DFT results

| Formula | Space group | Theory | Result |
|---|---|---|---|
| AgAu5Zn4 | P4/mmm, No. 123 | DFT (r2SCAN) | imaginary part of the interband dielectric function at 3 eV 8.4; imaginary part of the interband dielectric function at 5 eV 3.7 |
| HfNb6Mo2 | C2/m, No. 12 | DFT (r2SCAN) | imaginary part of the interband dielectric function at 3 eV 20; imaginary part of the interband dielectric function at 5 eV 17 |
| Y2MgIr3Ge4 | P-4m2 | DFT (r2SCAN) | imaginary part of the interband dielectric function at 0.5 eV 69; imaginary part of the interband dielectric function at 0.75 eV 47; imaginary part of the interband dielectric function at 1 eV 36; imaginary part of the interband dielectric function at 1.25 eV 24; imaginary part of the interband dielectric function at 1.5 eV 18; imaginary part of the interband dielectric function at 2 eV 12 |
| CaRhAl | Pbcm | DFT (r2SCAN) | imaginary part of the interband dielectric function at 0.5 eV 54; imaginary part of the interband dielectric function at 0.75 eV 37; imaginary part of the interband dielectric function at 1 eV 32; imaginary part of the interband dielectric function at 1.25 eV 22; imaginary part of the interband dielectric function at 1.5 eV 22; imaginary part of the interband dielectric function at 2 eV 15 |
| TiNb2Al2 | P4/mbm | DFT (r2SCAN) | imaginary part of the interband dielectric function at 3 eV 15; imaginary part of the interband dielectric function at 5 eV 9.6 |
| Cu5Au6Ge | Cmmm, No. 65 | DFT (r2SCAN) | imaginary part of the interband dielectric function at 3 eV 8.2; imaginary part of the interband dielectric function at 5 eV 5.8 |
| ScCo2CP | Cmcm, No. 63 | DFT (r2SCAN) | imaginary part of the interband dielectric function at 3 eV 14; imaginary part of the interband dielectric function at 5 eV 7.3 |
| Nb5VSb2 | P-4m2, No. 115 | DFT (r2SCAN) | imaginary part of the interband dielectric function at 3 eV 21; imaginary part of the interband dielectric function at 5 eV 9.2 |